We ran DFT-PBEsol on V4FeNi in P4/mmm and found that its mean atomic volume is 12 Å3/atom.

We ran r2SCAN+D3(BJ)-ATM on F1 Na1 O4 S1 Zn1 in C2/c, #15 and found that its mean atomic volume is 11 Å3/atom.